Calculated properties

compound; space group; system; functional; remark; result
oxygen vacancy (V_O) close to the interface between amorphous Al₂O₃ and amorphous InGa₃Zn₂O₈; -; 1.7 Å into the amorphous InGa3Zn2O8 from interface 2, total charge +2, reaction: H in the O vacancy + H on a nearby anion → the vacancy + H2; HISS; "one path at one site in one model; an end point may not be fully relaxed; may include a change elsewhere in the stack; not checked against measurements"; energy of the transition state relative to the final state 0.98 eV
elementary step CH₂CHCHCH* + O* → CH₂CHCCH* + OH* on Ru(101̄5); -; -; harmonic transition-state theory on rev-vdW-DF2; this method missed its lab check on barriers; "log10 of the forward rate coefficient in s⁻¹ per surface site at 200 °C, for unit coverages of the reactants -2.4; log10 of the forward rate coefficient in s⁻¹ per surface site at 300 °C, for unit coverages of the reactants 0.3; log10 of the forward rate coefficient in s⁻¹ per surface site at 400 °C, for unit coverages of the reactants 2.2; log₁₀(k_−1/s⁻¹), reverse step, per site with θ = 1 for each reacting adsorbate, T = 300 °C -0.3"
amorphous In-Ga-Zn oxide (In:Ga:Zn = 4:1:1); -; Ga atom (bonded to 4 O at 1.81 to 1.88 Å) (the lower in coupling of 2 such), defect-free, quenched sample 2; r2SCAN with semicore states; "such values missed their lab check; a learned potential made the glass"; C_Q(⁷¹Ga) 15.6 MHz
gallium(III) arsenide; F4̄3m; S substituting for As at an extrinsic stacking fault (ESF) on (111), charge state +1; r2SCAN (VASP); -; "Bader charge of S at the site nearest the fault plane -0.9 e; closest sulfur–gallium contact at the position nearest the plane of the fault 2.488 Å; off-site shift Δr(S) at the site closest to the fault 0.00 Å; Bader charge on S in the bulk-like region far from the fault -0.9 e; smallest sulfur–gallium separation well away from the fault 2.490 Å; off-center displacement of S far from the fault 0.00 Å"
amorphous InGaZnO4 of low density (5.53 g/cm³); -; "O atom (bonded to 3 In; to 3 In and 1 Ga without the defect; 2.94 Å from the defect) at an O vacancy (charge +2; the missing O was bonded to 2 In and 1 Ga; nearest metals In at 2.5 Å, Ga at 3.0 Å, In at 3.0 Å, Zn at 3.1 Å and In at 3.3 Å)"; LAK on r2SCAN geometries; "such values missed their lab check; a learned potential made the glass"; ¹⁷O quadrupole coupling C_Q (eQV_zz/h) -3.73 MHz
CoSi2; -; A step (close-packed, with a square microfacet) on the (111) surface, fluorite structure, unreconstructed, terrace ending in a whole Si-Co-Si layer, one layer high, from the vicinal (112) surface with terraces 8.7 Å wide, third lowest-energy edge termination in PBEsol at midway chemical potentials, whose least coordinated atom is Co with 4 neighbours, with 1 fewer Si atom per period than the crystal and its terraces would have; LDA on rescaled PBEsol geometries; the same calculation in r2SCAN+rVV10 missed its lab check; "step formation energy per period at chemical potentials midway between the elemental limits 1637 meV; step energy per unit length at chemical potentials midway between the pure-element limits 437.8 meV/Å; step formation energy per period in the Co-rich limit (μ_Co of pure Co) 1175 meV; step formation energy per period in the Si-rich limit (μ_Si of pure Si) 2098 meV"
Ti5Si3; P63/mcm; Co migration by the vacancy mechanism, on Ti's site, paired with a vacancy of Ti; optB86b-vdW on r2SCAN geometries; -; Co magnetic moment at the saddle point 0.0 μB
NH₂/NH-terminated amorphous Si₃N₄ after structural rearrangement; -; one impact of a neutral 5 eV H atom, incident along the normal, on a line that passes 1.12 Å from N 4.2 Å below the top and 0.41 Å from Si 5.2 Å below the top, slab at 0 K, at the moment of the greatest force on the projectile; r2SCAN molecular dynamics; "one trajectory, not a mean; a learned potential made the glass"; "force on the incident particle 14.4 eV/Å; separation between the projectile and its nearest Si neighbour 1.16 Å; projectile depth below the topmost host atom (negative if above) 4.22 Å"
Pt(111) with 0.9 O/nm² on the terrace; -; etch step *PtO + *O → PtO2(g) (the Pt is an adatom, and takes O from the terrace), surface area of 1.07 nm² per cell; r2SCAN+rVV10; its electronic state is in doubt; "change in zero-point energy from initial state to transition state -0.04 eV; zero-point energy correction to the reaction energy, products separated -0.03 eV"
gaseous Nb(SH)2; -; name: bis(sulfanyl)niobium; ωB97M-V//ωB97X-D3(BJ); -; "Nb 4d contribution to the hole orbital after ionisation without geometry relaxation 56 %; Nb 5s contribution to the hole orbital after ionisation without geometry relaxation 34 %; S 3p contribution to the hole orbital after ionisation without geometry relaxation 5 %; root-mean-square radius of the orbital emptied on vertical ionisation 1.6 Å"
rock salt GaN with compensating vacancies on 2.08% of the cation sites and compensating vacancies on 2.08% of the N sites; -; Ga₄₇N₄₇ cell at its equilibrium lattice parameters; r2SCAN+rVV10; this method missed its lab check; energy relative to the wurtzite phase 780.0 meV per formula unit
Si(001)-(2×1) surface terminated with hydrogen except at the reaction site; -; "band of the umbrella of SiH3 bonded to Si (mixed with the umbrella of SiH3 bonded to Ge; one mode per cell) at the reacting site after the step Si2H6(g) → SiH3* + SiH3* (at the two atoms of one dimer (bare Si and bare Ge)), in-plane cell area of 2.4 nm²"; rev-vdW-DF2; the product may have lower forms; ν̃_harm 840 cm^-1
zinc-blende silicon carbide; -; lithium substitutional on silicon (LiSi); r2SCAN; the spin is unsure; "unpaired electron number in the q = 0 state 3; unpaired electron number in the q = -1 state 2; unpaired electron number in the q = -2 state 1; Li site-projected magnetic moment inside the PAW augmentation sphere, defect charge 0 0.11 μB; Li site-projected magnetic moment inside the PAW augmentation sphere, defect charge -1 0.06 μB; Li site-projected magnetic moment inside the PAW augmentation sphere, defect charge -2 0.02 μB"
amorphous In-Ga-Zn oxide (In:Ga:Zn = 3:2:1); -; O atom (bonded to 1 In, 1 Ga and 1 Zn at 1.85 to 2.16 Å) (the higher in coupling of 2 such), defect-free, quenched sample 1; r2SCAN; "such values missed their lab check; a learned potential made the glass"; "¹⁷O quadrupole coupling C_Q (eQV_zz/h) 5.82 MHz; quadrupolar asymmetry parameter η_Q 0.53"
a-InGaZnO (In:Ga:Zn = 1:4:1); -; "H atom (neighbours Ga at 1.57 Å (which has 4 O); nearest O at 2.47 and 2.63 Å) at an O vacancy holding one H (charge 0; as H on metal; the missing O was bonded to 2 Ga; nearest metals Ga at 1.8 Å, Ga at 2.5 Å, Zn at 2.7 Å, Ga at 2.8 Å and Zn at 3.0 Å)"; LAK on r2SCAN geometries; "a learned potential made the glass; this form is never the stable one in HSE06"; s-orbital spin population in the atom's PAW sphere 0.002 electrons
compacted amorphous SiO₂; -; one H2 molecule, single-cell bottleneck in a ring containing 8 silicon and 8 oxygen atoms, center-to-nearest-atom distance 1.92 Å in the pristine glass, closest approach 2.18 Å between H and O, evaluated at the transition state; r2SCAN+rVV10; the glass is a bond-switching model; "net Bader charge on the molecule 0.00 e; guest molecule bond length 0.737 Å; maximum host-atom displacement 1.01 Å; glass strain energy 0.24 eV; ΔE_strain remaining in the host after gas removal 0.08 eV"